1. fluorinated β-Ga2O3(010) with 11.6×10¹⁴ F/cm², reaction Ga* + DME(g) → Ga(DME)* (DME = 1,2-dimethoxyethane) at a top Ga atom (originally bonded to 3 F and 2 O), 1.37 nm² supercell: ωB97M-V//r2SCAN+rVV10 (remark: not checked against measurements; the surface is metastable, as it has a lower form) reaction energy of the ligand's uptake -2.21 eV
2. surface-fluorinated wurtzite ZnO(10-10), θ(F) = 11.9 nm⁻², reaction Zn(NMe3)* + NMe3(g) → Zn(NMe3)2* at a top Zn atom (originally bonded to 4 F and 1 O), 1.34 nm² supercell: rev-vdW-DF2//r2SCAN+rVV10 (remark: not checked against measurements; a state may be metastable; the surface is metastable, as it has a lower form) reaction energy of the ligand's uptake -0.98 eV
3. α-AlF3(11-20), reaction Al(acac)* + F* + Sn(acac)2(g) → Al(acac)2* + SnF(acac)(g) at a top Al atom (originally bonded to 5 F), 1.39 nm² cell: ωB97M-V//r2SCAN+rVV10 (remark: not checked against measurements; a state may be metastable) reaction energy of the ligand's uptake -0.62 eV
4. ScF3(100) (6-fold coordinated site), reaction ScCl2* + F* + HCl(g) → ScCl3* + HF(g) at a top Sc atom (originally bonded to 6 F), 1.62 nm² supercell: HSE06-D3(BJ)//r2SCAN+rVV10 (remark: not checked against measurements; a state may be metastable) reaction energy of the ligand's uptake 0.51 eV
5. bare bixbyite In2O3(111) surface, reaction InCl3* + en(g) → InCl3(en)* (en = ethylenediamine) at a top In atom (originally bonded to 5 O), 1.78 nm² supercell: RPBE//r2SCAN+rVV10 (remark: not checked against measurements; a state may be metastable; the last uptake includes an O atom's return to its site) reaction energy of the ligand's uptake -1.81 eV
6. SnF4(001), reaction Sn* + F* + Sn(acac)2(g) → Sn(acac)* + SnF(acac)(g) at a top Sn atom (originally bonded to 6 F), 1.65 nm² supercell: r2SCAN+rVV10 (remark: not checked against measurements) reaction energy of the ligand's uptake -0.83 eV
7. clean MgO(100), reaction Mg(CH3COO)* + CH3COOH(g) → Mg(CH3COO)2* + H* (on O) at a top Mg atom (originally bonded to 5 O), 1.41 nm² supercell: rev-vdW-DF2//r2SCAN+rVV10 (remark: not checked against measurements; a state may be metastable) reaction energy of the ligand's uptake -0.76 eV
8. adsorbate-free anatase TiO2(101), reaction Ti* + Hacac(g) → Ti(acac)* + H* (on O) at a top Ti atom (originally bonded to 5 O), 1.55 nm² supercell: rev-vdW-DF2//r2SCAN+rVV10 (remark: not checked against measurements) reaction energy of the ligand's uptake -1.19 eV